Calculated properties

mono-Br-terminated Si(100)-(2×1) (one Br bonded to each dimer atom), etch step (*Si)2(*SiBr)SiBr + H(g) → Si-H-Si, with the radical bridging the two atoms whose bond has parted (H• breaking the Si-Si back bond), 1.18 nm² surface cell; r2SCAN+rVV10; equilibrium length of the newly formed Si-H bond in the optimized product structure 1.58 Å